Simulation summary

Crystal	Space group	Functional	Formation energy [eV per atom]
Ti<sub>5</sub>B<sub>2</sub>Te	#140	r2SCAN meta-GGA	-0.62
Na<sub>14</sub>Ba<sub>14</sub>CaN<sub>6</sub>	#225	r2SCAN meta-GGA	-0.36
RbPdH	#63	r2SCAN meta-GGA	-0.26
Zr<sub>3</sub>Co<sub>2</sub>Zn	#123	r2SCAN meta-GGA	-0.31